Crystal; Symmetry; System; Method; Result
Sr3IrO6(11-20) surface; R-3, #148; top layer SrO (out of SrO2), then SrO2, 2 O, 2 Ir, 2 O, SrO2, SrO2 and 2 Sr and, on the other side, top layer O (out of SrO2), then 2 Sr; r²SCAN; "averaged surface energy E_surf 0.93 J m-2; occupied surface-state energy referenced to the valence band top 0.32 eV; directionally averaged mean tensile surface stress f 0.5 N/m"
Y2RhB10(010) surface; Pbam, #55; top layer B, then Rh and, on the other side, top layer 2 B, then Y; r²SCAN; "averaged surface energy E_surf 2.38 J m-2; directionally averaged mean tensile surface stress f 1.2 N/m"
YbPdGa(100) surface; Pnma, #62; top layer a half layer of Yb, then Yb and, on the other side, top layer a half layer of Yb, then Ga; r²SCAN; "averaged surface energy E_surf 1.21 J m-2; directionally averaged mean tensile surface stress f 0.9 N/m"
Mn3Al2Si3(001) surface; P-1, #2; top layer Mn, then Al and Al and, on the other side, top layer Si, then Mn; r²SCAN; "averaged surface energy E_surf 1.81 J m-2; directionally averaged mean tensile surface stress f 0.6 N/m"
YPdGa2Al4; P4/mmm; (100) surface, ending in YPdAl2 over Ga2Al2 and, on the other side, ending in Ga2Al2 over YPdAl2; r²SCAN; "averaged surface energy E_surf 1.23 J m-2; directionally averaged mean tensile surface stress f 2.5 N/m"
Bi2CoTiO6(10-14) surface; R3, #146; top layer O, then 2 O; r2SCAN+U; "averaged surface energy E_surf 0.88 J m-2; directionally averaged mean tensile surface stress f 0.2 N/m"
Mn2CoSn(112) surface; Imm2, #44; top layer Mn2CoSn, then Mn2CoSn; r²SCAN; "averaged surface energy E_surf 1.03 J m-2; directionally averaged mean tensile surface stress f 2.2 N/m"
Cu2Ga2Se3S; C2; (110) surface, ending in Cu over Se and, on the other side, ending in Se over Ga; r²SCAN; "averaged surface energy E_surf 0.46 J m-2; directionally averaged mean tensile surface stress f 0.2 N/m"
Rh2CuGe(100) surface; Fm-3m, #225; top layer CuGe, then 2 Rh and, on the other side, top layer 2 Rh, then CuGe; r²SCAN; "averaged surface energy E_surf 2.30 J m-2; directionally averaged mean tensile surface stress f 1.5 N/m"
NpOs2(111) surface; Fd-3m, #227; top layer a half layer of Np, then Os and, on the other side, top layer a half layer of Np, then 3 Os; r²SCAN; "averaged surface energy E_surf 2.32 J m-2; directionally averaged mean tensile surface stress f 4.0 N/m"
Ba12V4O19; C2/m; (110) surface, ending in Ba2O (out of Ba4O) over 2 O and, on the other side, ending in 2 Ba (out of Ba4O) over O; r²SCAN; "averaged surface energy E_surf 0.61 J m-2; directionally averaged mean tensile surface stress f 0.1 N/m"
MgHg2Te3(010) surface; Cc, #9; top layer Hg2Te2, then MgHgTe2 and, on the other side, top layer MgHgTe2, then MgHgTe2; r2SCAN+rVV10; "averaged surface energy E_surf 0.30 J m-2; directionally averaged mean tensile surface stress f 0.3 N/m"
ScAuAl4Ge2(10-11) surface; R-3m, #166; top layer Sc, then Al and, on the other side, top layer Al, then Ge; r²SCAN; "averaged surface energy E_surf 1.13 J m-2; directionally averaged mean tensile surface stress f 0.9 N/m"
Li3In2(0001) surface; R-3m, #166; top layer Li, then Li and In and, on the other side, top layer Li, then In; r²SCAN; "averaged surface energy E_surf 0.61 J m-2; directionally averaged mean tensile surface stress f 0.3 N/m"
BaNiO3-type barium zirconium selenide(11-21) surface; -; top layer BaSe2 (out of BaSe3), then Zr and BaSe3 and, on the other side, top layer Se (out of BaSe3), then Zr; r2SCAN+rVV10; "averaged surface energy E_surf 0.51 J m-2; directionally averaged mean tensile surface stress f 0.6 N/m"
Cu3VSeS3; R3m; (0001) surface, ending in 3 Cu over SeS3 and, on the other side, ending in V over SeS3; r²SCAN; "averaged surface energy E_surf 0.65 J m-2; unoccupied surface-state depth (E_c − E_ss) 1.00 eV; directionally averaged mean tensile surface stress f 0.3 N/m"
Pt2ZrAl(10-10) surface; P63/mmc, #194; top layer 2 Al, then Pt2Zr and, on the other side, top layer Pt2Zr, then Pt2Zr; r²SCAN; "averaged surface energy E_surf 2.07 J m-2; directionally averaged mean tensile surface stress f 0.9 N/m"
Nb3Se4(21-30) surface; P63/m, #176; top layer Nb, then Se, Se, Nb, Se, Nb, Nb, Se, Se, a half layer of Se and Se and, on the other side, top layer a half layer of Se, then Nb, Se, Nb, Nb, Se, 2 Se, Se, Nb and Nb; r²SCAN; "averaged surface energy E_surf 0.78 J m-2; directionally averaged mean tensile surface stress f 0.5 N/m"
Sc6Ru7Al16; Fm-3m; (100) surface, ending in Sc4Ru3 over 4 Al and, on the other side, ending in 4 Al over 4 Al and Sc; r²SCAN; "averaged surface energy E_surf 1.91 J m-2; directionally averaged mean tensile surface stress f 1.6 N/m"
Y6GaBi2(0001) surface; P-62m, #189; top layer Y3Ga, then Y3Bi2 and, on the other side, top layer Y3Bi2, then Y3Ga; r2SCAN+rVV10; "averaged surface energy E_surf 1.25 J m-2; directionally averaged mean tensile surface stress f 1.2 N/m"
Sc5Ir4Ag(100) surface; P4/mmm, #123; top layer 4 Ir (out of Ir4Ag), then 5 Sc and, on the other side, top layer Ag (out of Ir4Ag), then 5 Sc; r²SCAN; "averaged surface energy E_surf 2.26 J m-2; directionally averaged mean tensile surface stress f 0.8 N/m"
Sr2YRh4Sn3(101) surface; P-4m2, #115; top layer Sr, then RhSn and, on the other side, top layer Sr, then YRh; r²SCAN; "averaged surface energy E_surf 1.09 J m-2; directionally averaged mean tensile surface stress f 1.2 N/m"
DyCu4Au(110) surface; F-43m, #216; top layer 2 Cu, then DyCu2Au and, on the other side, top layer DyCu2Au, then 2 Cu; r²SCAN; "averaged surface energy E_surf 1.65 J m-2; directionally averaged mean tensile surface stress f 1.3 N/m"
cubic strontium molybdenum trioxide(310) surface; Pm-3m, #221; top layer Sr (out of SrMoO), then a half layer of O and SrMoO and, on the other side, top layer a half layer of O, then MoO (out of SrMoO) and 2 O; r²SCAN; "averaged surface energy E_surf 1.50 J m-2; directionally averaged mean tensile surface stress f 1.4 N/m"